compound, symmetry, functional, remark, energy of mixing from Ba2ScTaO6 and Sr2ScTaO6 in the Fm-3m structure [meV/atom]
BaO₆ScSrTa, F4̄3m, PBE, doubtful: the cell and its end members may not have kept one structure, 4.253